vacancy-compensated Ba-doped Pca2₁ HfO2, Ba on 6.25% of cation sites and vacancies on 3.12% of O sites, clamped to the polar phase's (001) plane at -2% biaxial strain, in its own lowest orientation, one quasi-random Hf30Ba2O62 cell; r²SCAN+rVV10 (remark: not checked against measurements); pseudocubic short-axis length: 4.913 Å; intermediate pseudocubic lattice constant: 5.173 Å; long-axis lattice parameter of the pseudocubic cell: 5.297 Å
ordered Hf0.5Zr0.5O2 in Pc, complex of substitutional magnesium on the hafnium site and substitutional fluorine on the oxygen site (Mg_Hf–F_O), polar orthorhombic phase, Hf and Zr in alternate (001) planes, charge 0, spin 1/2, on the O site with 1 Hf and 2 Zr at a mean 2.11 Å, about C1 symmetry, nucleus: O with 1 Hf at 2.00 Å, 1 Zr at 2.10 Å and 1 Mg at 2.16 Å, 2.63 Å from the atom with the most spin; r²SCAN on HSE06 geometries (remark: this charge is never the stable one); ¹⁷O nuclear quadrupole coupling e²Qq/h: -1.02 MHz; N↑ − N↓ in the atom's Voronoi cell: 0.077 electrons
(0001) face of β-Si3N4 bearing 6.0 NH2 and 6.0 NH per 100 Å², reaction N-H* + InCl3 → N-InCl2* + HCl (first ligand exchange), 1.50 nm² cell; HSE06-D3(BJ)//r²SCAN+rVV10 (remark: r2SCAN+rVV10 missed its lab check on barriers); transition-state energy above the adsorbed reactants: 0.82 eV; E(TS) − E(separated reactants): -1.37 eV; reverse activation energy from an intermediate: 0.35 eV; overall Ea (max. rise from any state to a later state, incl. desorption): 1.88 eV
a single Pb adatom on Rh(100); r²SCAN+rVV10 (remark: this method missed its lab check on metal adatoms; the program warned about an electronic state); adatom adsorption energy, E_ads = E(slab+atom) − E(slab) − E(atom): -5.085 eV
(111) facet of In2O3 in the bixbyite structure, hydroxylated to 3.4 bridging OH per nm², Mo atom (in F5Mo; bonded to 5 F, and to O of the surface) of reacted MoF6 (split into F5MoO (with O from the slab, on In) and F (on In)), coverage 0.56 per nm²; HSE06 ΔSCF on r²SCAN+rVV10 geometries (remark: not checked against measurements; other products may be lower; less sure, as electrons probably drifted into a level that the hole pulls down; less sure for a transition metal in a compound); Mo 3d5/2 binding energy shift relative to Mo bonded to 6 F in gas-phase MoF6: -5.73 eV
α-Al2O3 in R-3c, interstitial Ir, charge +1, atom: Ir with 6 O at 2.01 to 2.54 Å and 2 Al at 2.20 to 2.36 Å, part of the defect; r²SCAN; ground-state Bader charge of Ir: 0.09 e
near-interface Ga_As in the pseudomorphic Al0.25Ga0.75As/GaAs(001) heterostructure, 0.9 Å into the GaAs from interface 1, at a site bonded to 4 Ga; HSE (remark: one site in one model); M_tot (spin) for charge state 0: 0.00 μB; length of the shortest bond formed by the Ga atom, with Ga, in the 0 charge state: 2.383 Å; atomic charge of Ga in the intrinsic atomic orbital basis, charge state 0: -0.17 e
S diffusion along the Σ9 (114)[1-10] symmetric tilt grain boundary in bcc Mo; GGA-PBEsol (remark: the same calculation in r2SCAN missed its lab check); Q ∥ [1-10] (incl. any defect formation): 1.28 eV
HF-induced splitting of Si(OH)2F-OSi(OH)3 (SiO2 model cluster) at its Si–O bond under aqueous conditions, no further explicit waters, etchant at 1 mol/L, associative path; DLPNO-CCSD(T)/CBS//B3LYP-D4 plus ωB97M-V/SMD solvation (remark: this method missed its lab check); ΔG of the reactant complex vs. separated reactants (25 °C): 6.4 kJ/mol; G_rel of the Si–F bond-forming, H-transfer transition state TS1 (25 °C, zero at separated reactants): 102.1 kJ/mol; Gibbs free energy change for forming the intermediate adduct from the separated reactants at 25 °C: 4.5 kJ/mol; free-energy change from the separated reactants to the second transition state (Si–O bond scission accompanied by hydrogen transfer) at 25 °C: 104.7 kJ/mol; Gibbs free energy change from the separated reactants to the product complex at 25 °C: -6.5 kJ/mol
gas-phase reaction MoH2Cp2 + Si(NH2)4 → MoH(NHSi(NH2)3)Cp2 + H2, second reactant: a molecular model of an amino group; surface modeled: silicon nitride; transition-state theory with Eckart tunneling on ωB97M-V//ωB97X-D3(BJ) (remark: not checked against measurements); log₁₀ reaction probability per collision (100 °C, high-pressure limit): -45.4; log₁₀ reaction probability per collision (200 °C, high-pressure limit): -37.0; log₁₀ reaction probability per collision (300 °C, high-pressure limit): -31.5; log₁₀ reaction probability per collision (400 °C, high-pressure limit): -27.6
aqueous Al-N scission with H2PO4⁻ as the etching species (Al(OH)2(H2O)-NHAl(OH)2(H2O) cluster for AlN), 3 further explicit waters, etchant at 1 mol/L, a path on which the metal first binds the new group; LC-ωPBE-D3(BJ)/SMD//B3LYP-D4 (remark: this method missed its lab check; includes the metal's uptake of water; the metal may hold too few waters; forms with a further bridge, which can be much lower, were left out); ΔG_TS1 relative to the sum of the isolated reactants (Al–O bond making, T = 25 °C): -2.4 kJ/mol; Gibbs free energy change from the separated reactants to the product complex at 25 °C: -86.5 kJ/mol
OH adsorbed on α-cristobalite SiO2(101) with 4.9 NH2 per nm², coverage 0.61 per nm², reacted: its O on 1 Si, H2N came loose from the slab, and in the surface 1 Si-N bond opened; RPBE-D3//r²SCAN+rVV10 (remark: not checked against measurements; the surface is metastable, as it has a lower form; other products may be lower); energy change on reactive adsorption of the gas-phase molecule (negative if exothermic): -1.20 eV